face-centered cubic Li
functional: DFT-r2SCAN
closest Li–Li contact distance: 3.10 Å

PuCu₆Al₆ in #71
functional: DFT-r2SCAN
closest Cu–Cu contact distance: 2.49 Å
first-neighbor distance r(Cu–Al): 2.52 Å
first-neighbor distance r(Pu–Al): 2.97 Å

BaCN₂ in #152
functional: DFT-r2SCAN
first-neighbor distance r(C–N): 1.23 Å
first-neighbor distance r(Ba–N): 2.80 Å

TaNbMo3 in C2/m
functional: DFT-r2SCAN
closest Mo–Mo contact distance: 2.74 Å
first-neighbor distance r(Nb–Mo): 2.74 Å
first-neighbor distance r(Ta–Mo): 2.75 Å

Ba₁₀Bi₇Sb₃O₃₀ in #2
functional: DFT-r2SCAN
first-neighbor distance r(Sb–O): 2.00 Å
first-neighbor distance r(Bi–O): 2.11 Å
first-neighbor distance r(Ba–O): 2.70 Å

PtBr2 in P21/c
functional: r2SCAN+rVV10
first-neighbor distance r(Pt–Br): 2.44 Å

Hf₃Si in #221
functional: DFT-r2SCAN
closest Hf–Hf contact distance: 3.01 Å
first-neighbor distance r(Hf–Si): 3.01 Å

W₂Ni₂₁B₆ in #225
functional: DFT-r2SCAN
first-neighbor distance r(Ni–B): 2.04 Å
closest Ni–Ni contact distance: 2.33 Å
first-neighbor distance r(W–Ni): 2.40 Å

Zr₃CoCu₂ in #65
functional: DFT-r2SCAN
first-neighbor distance r(Zr–Co): 2.76 Å
first-neighbor distance r(Zr–Cu): 2.81 Å

VRh₅Zn₄ in #123
functional: DFT-r2SCAN
first-neighbor distance r(Rh–Zn): 2.56 Å
first-neighbor distance r(V–Rh): 2.57 Å

NaScB₁₄ in #74
functional: DFT-r2SCAN
closest B–B contact distance: 1.75 Å
first-neighbor distance r(Sc–B): 2.24 Å
first-neighbor distance r(Na–B): 2.51 Å

Co₂NbGa in #225
functional: DFT-r2SCAN
first-neighbor distance r(Co–Ga): 2.57 Å
first-neighbor distance r(Co–Nb): 2.57 Å